DFT results

According to r2SCAN on HSE06 geometries, Ga on P's site in zinc-blende GaP in F-43m (charge 0, spin 1, about C3v symmetry, nucleus: Ga with 1 Ga at 2.35 Å and 3 P at 2.36 to 2.37 Å, 2.35 Å from the atom with the most spin) (remark: the ground state is unsure; the isotropic part lacks core polarization; in a test radical the isotropic part was over 25% off the all-electron value) has an isotropic ⁶⁹Ga hyperfine coupling a of -49.1 MHz and an axial ⁶⁹Ga hyperfine coupling b (A∥ = a + 2b) of -0.98 MHz.

According to HSE06 hybrid DFT, strontium substituting for gallium (SrGa) in monoclinic Ga2O3 (charge +2, spin 3/2, on the Ga site with 6 O at a mean 2.00 Å, about Cs symmetry, nucleus: Ga with 4 O at 1.81 to 1.87 Å, 3.89 Å from the atom with the most spin, mean of 2 alike) (remark: a lower, rearranged state exists; a state with opposed spins is lower; the ground state is unsure; the isotropic part lacks core polarization) has an isotropic ⁶⁹Ga hyperfine coupling a of -18.4 MHz and an axial ⁶⁹Ga hyperfine coupling b (A∥ = a + 2b) of -0.28 MHz.

According to r2SCAN on HSE06 geometries, germanium substituting for gallium adjacent to lithium substituting for gallium (GeGa–LiGa) in GaN (charge 0, spin 1/2, about Cs symmetry, nucleus: Ga with 4 N at 1.94 to 1.96 Å, 4.36 Å from the atom with the most spin, mean of 2 alike) (remark: the isotropic part lacks core polarization; in a test radical the isotropic part was over 25% off the all-electron value) has an isotropic ⁶⁹Ga hyperfine coupling a of -8.81 MHz and an axial ⁶⁹Ga hyperfine coupling b (A∥ = a + 2b) of 0.89 MHz.